{"formula": "La4Sc", "sg": "I4/mmm", "case": "(110) surface, 10.2 Å film", "xc": "r2SCAN meta-GGA", "vacuum work function [eV]": 2.75}
{"formula": "rhombohedral Ga3Rh4Sc", "sg": "#166", "case": "Pd substituting for Rh (8-fold site), 1 out of 16", "xc": "DFT (PBEsol)", "electronic density of states near the Fermi level (within about 0.4 eV) [states/eV per atom]": 0.379}